Calculated properties

We ran r2SCAN-D4//PBE0-D3(BJ) on the gas-phase reaction MgCp2 + H2O → MgCp(OH) + CpH (remark: not checked against measurements) and found that its reaction enthalpy ΔH_r at T = 298 K is 43.6 kJ mol⁻¹. We ran DFT (PBEsol) on an Y-site vacancy (V_Y) in yttrium monosilicide (YSi) (Cmcm) (remark: the same calculation in r2SCAN missed its lab check on diffusion in compounds) and found that its a-axis diffusion barrier is 2.16 eV, its total activation enthalpy of diffusion along [100], ΔH_f + ΔH_m, at stoichiometry and 300 °C is 4.42 eV, its E_m along c is 2.16 eV and its c-axis diffusion activation energy Q, E_f + E_m, stoichiometric composition at 300 °C is 4.42 eV. We ran r2SCAN+rVV10 on the reaction triazole → C2H3N3* (with its ring open; triazole = 1,2,4-triazole) on bare (111) face of copper (0.88 nm² periodic slab model) and found that its N-N separation in the transition state, bond broken in the reaction is 1.88 Å and its TS imaginary frequency (lower bound) is 810 1/cm. When the 180° polarization domain wall on (21-30) in wurtzite-structure GaN (IDB*-type boundary kinked every 2½ cells, advancing by displacement of its kinks, biaxially strained by -4% in the plane normal to the polar axis) is calculated with HSE06 on r2SCAN+rVV10 geometries (remark: not checked against measurements), the wall energy is 441.4 mJ/m² and the areal energy barrier for rigid domain-wall motion by one step is 293.1 mJ/m². When the gas-phase dissociation ScBr3⁺ → ScBr2 + Br⁺ is calculated with ωB97M-V//ωB97X-D3(BJ) (remark: not checked against measurements; unsure, as CCSD(T) disagrees), the E_diss at 0 K is 5.83 eV. We ran r2SCAN meta-GGA on wurtzite Al0.67Sc0.33N with La on 8.33% of the cation sites ((0001) film at +1% biaxial strain, one quasi-random Al28Sc16La4N48 cell) (remark: not checked against measurements) and found that its a-axis lattice constant is 3.367 Å and its lattice parameter c is 5.056 Å. When an unsupported ultrathin film of rutile-phase SnO₂ (P42/mnm) consisting of 6 cation planes parallel to (101) (clean surface) is calculated with one-shot HSE06 on r2SCAN+rVV10 orbitals and geometries (remark: this method missed its lab check; the k-mesh can miss a band edge), the ionization energy from the bulk VBM averaged over both surfaces is 8.66 eV. When an In atom (bonded to 5 O; to 6 O without the defect; 2.77 Å from the defect) at an O vacancy holding two H (charge +2; as one H on metal and a hydroxyl; the missing O was bonded to 4 In and 1 Zn; nearest metals Zn at 2.0 Å, In at 2.3 Å, In at 2.6 Å, In at 2.7 Å and In at 2.8 Å) in amorphous indium zinc oxide with an atomic In:Zn ratio of 5:1 is calculated with HSE06 on r2SCAN geometries (remark: such values missed their lab check, which had only other elements; a learned potential made the glass), the ¹¹⁵In C_Q is 226 MHz. When the reaction Rh(acac)2* → Rh(CH3C(O)CHC(CH2)O)(acac)* + H* on Si-terminated MnP-type RhSi(011) (axes b < a < c) (acac: acetylacetonate) is calculated with harmonic transition-state theory on RPBE//rev-vdW-DF2, the decadic logarithm of the forward rate coefficient in s⁻¹ at 200 °C is 3.0, the decadic logarithm of the forward rate coefficient in s⁻¹ at 300 °C is 4.5, the decadic logarithm of the forward rate coefficient in s⁻¹ at 400 °C is 5.6 and the log10 of the reverse reaction rate per site in s⁻¹ at unit coverages and 300 °C is 9.0. When interstitial Mo in 4H-SiC (P63mc) (4H polytype, neutral, 1e20 defects/cm³, averaged over directions) is calculated with PBEsol (partly with r2SCAN force constants) + T-matrix and Boltzmann transport (remark: the same calculation in r2SCAN missed its lab check; from a small supercell, whose images affect the defect strongly; the force constants are rough), the lattice contribution to thermal conductivity at 300 K including boundary scattering with L_b = 20 nm is 20.3 W/(m K), the lattice contribution to thermal conductivity at 300 K including boundary scattering with L_b = 100 nm is 38.0 W/(m K) and the lattice contribution to thermal conductivity at 300 K including boundary scattering with L_b = 1000 nm is 65.3 W/(m K). We ran HSE06 hybrid DFT on V_Si near the Si₄O₅N₂/Si(001) interface (in Si, 8.9 Å from interface 2, site coordinated by 4 Si, E_F at the Si VBM, chemical potential referenced to Si) (remark: one site in one model; not checked against measurements) and found that its defect formation energy E_f for q = +2 is 4.20 eV. We ran detailed balance with unit sticking on r2SCAN+rVV10//rev-vdW-DF2 on PtO₂ adsorbed on the Pt(111) surface (remark: the same calculation in rev-vdW-DF2 missed its lab check on binding energies) and found that its common logarithm of the desorption rate coefficient k_des in s⁻¹ at 200 °C is -21.1, its common logarithm of the desorption rate coefficient k_des in s⁻¹ at 300 °C is -14.4 and its common logarithm of the desorption rate coefficient k_des in s⁻¹ at 400 °C is -9.8.